First-principles data

Compound, Symmetry, System, Theory, Result, experiment
cristobalite-type BAsO4, No. 82, -, r2SCAN+rVV10, density ρ 3.71 g cm⁻³; ΔE vs. competing phases -44 meV atom⁻¹; cohesive energy 5.28 eV/atom, "density 3.64 g/cm³ (tetragonal, 298 K)"
LuCuGa2, Cmcm, -, r2SCAN, density ρ 9.33 g cm⁻³; ΔE vs. competing phases 4 meV atom⁻¹; cohesive energy 3.99 eV/atom; electronic DOS g(EF) 0.35 per eV per atom, -
zinc-blende GaAs, F-43m, -, optB86b-vdW, density ρ 5.18 g cm⁻³; ΔE vs. competing phases -329 meV atom⁻¹, "density 5.32 g/cm³ (zincblende, 300 K)"
tetragonal MnCd4TeSe4, No. 82, -, r2SCAN+rVV10, density ρ 5.47 g cm⁻³; ΔE vs. competing phases 16 meV atom⁻¹; cohesive energy 2.91 eV/atom, -
orthorhombic GaY3O6, No. 36, -, r2SCAN, density ρ 5.42 g cm⁻³; ΔE vs. competing phases 1 meV atom⁻¹; cohesive energy 6.67 eV/atom, -
Sr24Hf3TcO32, Pm-3m, -, r2SCAN, density ρ 5.21 g cm⁻³; ΔE vs. competing phases 33 meV atom⁻¹; cohesive energy 5.73 eV/atom, -
monoclinic MgTl2F8, No. 12, -, r2SCAN+rVV10, density ρ 6.90 g cm⁻³; ΔE vs. competing phases 27 meV atom⁻¹; cohesive energy 3.77 eV/atom, -
orthorhombic NbLiN2, No. 62, -, r2SCAN+rVV10, density ρ 4.54 g cm⁻³; ΔE vs. competing phases 9 meV atom⁻¹; cohesive energy 5.66 eV/atom, -
orthorhombic La4GeTe3, No. 65, -, r2SCAN+rVV10, density ρ 6.33 g cm⁻³; ΔE vs. competing phases 3 meV atom⁻¹; cohesive energy 5.27 eV/atom; electronic DOS g(EF) 0.42 per eV per atom, -
tetragonal W3Ta5, No. 123, -, r2SCAN, density ρ 17.67 g cm⁻³; ΔE vs. competing phases 2 meV atom⁻¹; cohesive energy 8.04 eV/atom; electronic DOS g(EF) 0.86 per eV per atom, -
rhombohedral TaBSe, No. 166, -, optB86b-vdW, density ρ 9.97 g cm⁻³; ΔE vs. competing phases -48 meV atom⁻¹; electronic DOS g(EF) 0.19 per eV per atom, -
hexagonal ScBiO2, No. 194, -, r2SCAN, density ρ 7.45 g cm⁻³; ΔE vs. competing phases 134 meV atom⁻¹; cohesive energy 5.54 eV/atom; electronic DOS g(EF) 0.11 per eV per atom, -
monoclinic BeZnSi2N4, No. 7, -, r2SCAN, density ρ 4.17 g cm⁻³; ΔE vs. competing phases 31 meV atom⁻¹; cohesive energy 5.37 eV/atom, -
Cd4MnSeS4, I-4, -, r2SCAN+rVV10, density ρ 4.76 g cm⁻³; ΔE vs. competing phases 13 meV atom⁻¹; cohesive energy 3.19 eV/atom, -
monoclinic CuZr2, No. 12, -, r2SCAN, density ρ 6.99 g cm⁻³; ΔE vs. competing phases 45 meV atom⁻¹; cohesive energy 5.17 eV/atom; electronic DOS g(EF) 0.93 per eV per atom, -
triclinic Cd12CoAs23, No. 1, -, r2SCAN+rVV10, density ρ 5.85 g cm⁻³; ΔE vs. competing phases 89 meV atom⁻¹; cohesive energy 2.60 eV/atom, -
hexagonal GaMgGd, No. 189, -, r2SCAN, density ρ 6.06 g cm⁻³; ΔE vs. competing phases -55 meV atom⁻¹; cohesive energy 3.39 eV/atom; electronic DOS g(EF) 0.12 per eV per atom, -
La6Au8Zn3, Pm, no spin, r2SCAN, density ρ 10.30 g cm⁻³; cohesive energy 4.00 eV/atom; electronic DOS g(EF) 0.719 per eV per atom, -
rutile GeO2, P42/mnm, -, r2SCAN, density ρ 6.22 g cm⁻³; cohesive energy 5.00 eV/atom, "density 6.279 g/cm³ (rutile structure, 298 K), cohesive energy 4.9919 eV per atom (tetragonal, 0 K)"
K2MgTe2, Ibam, -, r2SCAN, density ρ 3.14 g cm⁻³; ΔE vs. competing phases -24 meV atom⁻¹; cohesive energy 2.84 eV/atom, -
cubic Pt32N, No. 221, spin-unpolarized, r2SCAN, density ρ 20.81 g cm⁻³; cohesive energy 5.54 eV/atom; electronic DOS g(EF) 1.627 per eV per atom, -
wurtzite InSb, No. 186, -, r2SCAN+rVV10, density ρ 5.67 g cm⁻³; ΔE vs. competing phases 9 meV atom⁻¹; cohesive energy 2.91 eV/atom, "InSb (F-43m): cohesive energy 2.78 eV per atom (enthalpy of atomisation); InSb (zincblende, F-43m): density 5.774 g/cm³ (300 K)"
Heusler InAu2Th, -, -, PBEsol, density ρ 13.91 g cm⁻³; ΔE vs. competing phases -64 meV atom⁻¹; electronic DOS g(EF) 0.51 per eV per atom, -
cubic Ni6Pr12Sb, No. 204, -, r2SCAN+rVV10, density ρ 7.03 g cm⁻³; ΔE vs. competing phases 14 meV atom⁻¹; electronic DOS g(EF) 1.03 per eV per atom, -
tetragonal Pb2CsI5, No. 140, -, r2SCAN+rVV10, density ρ 6.09 g cm⁻³; ΔE vs. competing phases 7 meV atom⁻¹; cohesive energy 2.80 eV/atom, -
Tl2CdGeS4, I-42m, -, r2SCAN+rVV10, density ρ 6.14 g cm⁻³; ΔE vs. competing phases -1 meV atom⁻¹; cohesive energy 3.37 eV/atom, -
SrCaZn, P4/nmm, -, r2SCAN, density ρ 3.17 g cm⁻³; ΔE vs. competing phases 27 meV atom⁻¹; cohesive energy 1.92 eV/atom; electronic DOS g(EF) 0.85 per eV per atom, -
orthorhombic Ti2PbO6, No. 60, -, r2SCAN, density ρ 6.54 g cm⁻³; ΔE vs. competing phases 13 meV atom⁻¹; cohesive energy 5.77 eV/atom, -
monoclinic Mn3BaO6, No. 5, -, r2SCAN, density ρ 5.44 g cm⁻³; ΔE vs. competing phases 75 meV atom⁻¹; cohesive energy 5.16 eV/atom, -
tetragonal SnPd3La4Sb8, No. 111, spin-unpolarized, r2SCAN+rVV10, density ρ 7.89 g cm⁻³; cohesive energy 4.43 eV/atom; electronic DOS g(EF) 0.286 per eV per atom, -
Bi2TeSe6, C2/m, -, r2SCAN+D4, density ρ 6.78 g cm⁻³; ΔE vs. competing phases 128 meV atom⁻¹; electronic DOS g(EF) 0.56 per eV per atom, -
monoclinic Sr3Zr4SnAs8O32, No. 8, -, r2SCANh, density ρ 4.20 g cm⁻³; ΔE vs. competing phases 47 meV atom⁻¹, -